First-principles data

formula  space group  case  method  remark  result
Rb₂CuP  Cmcm, orthorhombic  -  hybrid DFT (HSE06)  -  cell volume per atom 29.8 Å^3/atom
Cd₂HfAlPd₄  P4/nmm, tetragonal  superlattice, 2/2 stacking  DFT (PBEsol)  -  density of electronic states g(E) within roughly 0.4 eV on either side of the Fermi level 0.466 states/eV per atom
TaNbNi₃  P2₁/m, monoclinic  superlattice, 2/2 stacking  DFT (r2SCAN)  -  mean separation ⟨d⟩ between tantalum and its 10 closest neighbors 2.675 Å; mean separation ⟨d⟩ between niobium and its 10 closest neighbors 2.678 Å
CaAuBi  P6₃mc, hexagonal  -  WC  doubtful: it includes the strain energy of another functional's geometry  E_form -0.70 eV atom⁻¹
AgAu  Pm-3m  1 + 1 superlattice  WC  -  density of electronic states g(E) within roughly 0.4 eV on either side of the Fermi level 0.286 states/eV per atom
YLuGe2  Pbcm  2 + 2 superlattice  DFT (r2SCAN)  -  mean separation ⟨d⟩ between lutetium and its 7 closest neighbors 2.969 Å
Ca4AgAuO6  C2/m  1 + 1 superlattice  hybrid DFT (HSE06)  -  density of electronic states g(E) within roughly 0.4 eV on either side of the Fermi level 0.077 states/eV per atom
CoPdSi2  P21  -  DFT (r2SCAN)  -  density of electronic states g(E) within roughly 0.4 eV on either side of the Fermi level 0.362 states/eV per atom